DFT results

| formula | symmetry | theory | average distance from Ag to its 2 nearest neighbors [Å] |
|---|---|---|---|
| Na$_2$LiAgAu$_2$C$_6$ | No. 5 | DFT (r2SCAN) | 2.034 |